First-principles data

Crystal & Space group & Case & Functional & Remark & Result & observed \\
\hline
ZnCd$_2$MgS$_3$O & #6 & - & PBE & - & E$_{form}$ -0.97 eV atom⁻¹ & - \\
β-V$_2$Zn$_2$O$_7$ & - & (110) face, slab thickness = 15.1 Å & r2SCAN & - & valence band maximum below the vacuum level 7.73 eV & - \\
Li$_6$Sb$_2$Se$_5$S & #1 & - & PET-OMat-S (machine-learned potential) & - & arithmetic mean of the Voigt and Reuss shear moduli 16.99 GPa; Young's modulus E in the Hill approximation 40.62 GPa; ω$_{max}$(Γ) of the simulation cell 342.1 cm^-1; energy of mixing ΔE$_{mix}$ (reference states: Li$_3$SbS$_3$ and Li$_3$SbSe$_3$, both in space group R$\bar{3}$) 1.973 meV/atom; ν (Hill average) 0.195; longitudinal wave velocity of the polycrystalline aggregate 3.496 km s⁻¹ & - \\
GaInN$_2$ & #122 & (110) face, slab thickness = 3.4 Å & PBEsol & - & valence band maximum below the vacuum level 5.54 eV & - \\
HfZr2S6 & P-3m1 & (11-20) surface, 4.7 Å film & LDA & - & valence band maximum below the vacuum level 5.25 eV & - \\
In$_5$NP$_3$As & #44 & - & PBEsol & - & E$_{form}$ -0.08 eV atom⁻¹ & - \\
LiMnAs & P4/nmm & (100) surface, 7.6 Å film & PBEsol & not the ground state & mean nearest-neighbour (NN) spacing 2.389 Å; extent of the slab's atomic coordinates along the surface normal 6.255 Å; smallest interatomic separation 2.305 Å & - \\
hexagonal CdTe & - & (11$\bar{2}$0) face, slab thickness = 4.6 Å & HSE06@PBE & - & valence band maximum below the vacuum level 5.98 eV & CdTe (F-43m): ionisation energy = 5.9 eV (photoemission threshold) \\